Computed values

With PBEsol, we obtain for O replacing N (O$_\text{N}$) (site 6 of 6) in Hf$_{4}$Zr$_{3}$CN$_{6}$ [Cm] (1 out of 18) a substitution energy of -1.23 eV.